Simulation summary

Calculations on tetragonal WTa2Pt in P4/mmm with DFT-LDA yield an average volume per atom of 16.1 Å³ per atom.

With HSE06 hybrid DFT, we obtain for rhombohedral Sr2NiCu in R3m an average volume per atom of 30.6 Å³ per atom.